crystal	symmetry	case	theory	result
hexagonal AgCl (silver monochloride)	#194	-	DD-r2SCANH with spin-orbit coupling	difference between the lowest direct and fundamental band gaps (E_dir − Eg) in DD-r2SCANH 0.00 eV
cubic Zr3NiAl2N	#227	-	r2SCAN	formation energy from the elements -1.06 eV atom⁻¹
tetragonal KBa2V4Si2N11	#100	(110)-oriented surface	r2SCAN	ionization energy 3.25 eV
cubic ordered Mg0.75Zn0.25S	#215	-	r2SCAN	phonon thermal conductivity κph in the direction where it is highest, from the Boltzmann equation with r2SCAN at room temperature 17.72 W/(m K)